Calculated properties

When W substituting for Cu at the (211) twin boundary in θ-CuAl2 (substituting for Cu 0.9 Å from the boundary plane, one solute atom per 0.74 nm²) is calculated with r2SCAN (remark: not checked against measurements), the segregation energy from a substitutional site in bulk CuAl2 (negative if bound) is -0.43 eV. When an ordered monolayer of the amine C4H11N (R-NH2 → RNH2*, R = butyl) on adsorbate-free θ-phase TaN(0001) with Ta as the top layer (coverage 4.48 molecules nm⁻², 1 per surface cell) is calculated with BEEF-vdW on rev-vdW-DF2 geometries (remark: not checked against measurements), the work function of the uncoated surface is 5.26 eV. We ran r2SCAN+rVV10 on anion-substituted t-phase ZrO$_2$ (P42/nmc) with 3.12% N and 3.12% Cl on anion sites (fully relaxed Zr$_{32}$O$_{60}$N$_2$Cl$_2$ supercell) (remark: the tetragonal cell is distorted, and is tetragonal only on average) and found that its mean Bader charge of Zr is 2.67 e, its mean Bader charge of O is -1.34 e, its mean Bader charge of Cl is -0.69 e and its mean Bader charge of N is -1.69 e. We ran rev-vdW-DF2 on the band of the Si-O stretch of O bonded to Hf and Si (mixed with the symmetric Hf-O stretch of O bonded to Hf and Si; the higher in wavenumber of 2 such; one mode per cell) at the reacting site after the step O-H* + O-HfCl3* → (O)2HfCl2* + HCl (earlier: HfCl4 binds at O-H and loses Cl as HCl) on (2×1)-reconstructed Si(100) surface with each dimer capped by one OH and one H and all OH on the same side of the row (lateral cell size 1.2 nm²) (remark: not checked against measurements; the product may have lower forms) and found that its infrared intensity (per cell, field normal to the surface) is 280 km/mol. When the elementary step TaF$_5$* → TaF$_4$* + F* on Al$_3$Ta(110) (Al termination) with C$_2$H$_5$ pre-adsorbed at 2.9 per nm² (simulation cell of 1.4 nm² in the surface plane) is calculated with r2SCAN+rVV10//rev-vdW-DF2 (remark: this method puts whole depositions too far uphill), the reaction energy (each species adsorbed separately) is -0.03 eV. When gallium oxide (Ga$_2$O$_3$) in R-3c (corundum prototype, [0001] tensile test, uniaxial stress state) is calculated with r2SCAN (remark: past the first instability in r2SCAN), the volume change (at 12.5% tensile strain) is 7.4 %, the volume change (at 15% tensile strain) is 9.2 %, the volume change (at 17.5% tensile strain) is 11.0 %, the volume change (at 20% tensile strain) is 13.8 %, the volume change (at 21.2% tensile strain) is 15.1 % and the volume change (at 22.5% tensile strain) is 17.5 %. When an O atom (bonded to 2 O) of intact adsorbed O3 on fluorinated monoclinic HfO2(-111), with 18.3 F per nm² (coverage 0.76 per nm²) is calculated with HSE06 ΔSCF on r2SCAN+rVV10 geometries (remark: not checked against measurements; the surface is metastable, as it has a lower form; less sure, as electrons probably drifted into a level that the hole pulls down; functionals disagree widely), the core-level O 1s binding-energy shift (relative to O bonded to 2 O in gaseous O3) is -1.50 eV. We ran DLPNO-CCSD(T)/CBS//B3LYP-D4 plus ωB97M-V/SMD solvation on the HO$_2$⁻-mediated cleavage of the Si-N bond of the silicon nitride cluster model SiH(OH)$_2$-NHSiH$_3$ in water, the O-O bond of HO$_2$⁻ staying intact (3 additional explicit water molecules, 1 M etchant, associative mechanism) (remark: this method missed its lab check; the change with temperature is unreliable; ωB97M-V's Si-N barriers are far below those from measured etch rates) and found that its log10 of the Eyring rate per bond in s⁻¹ (80 °C, 1 mol/L of etchant) is 7.5.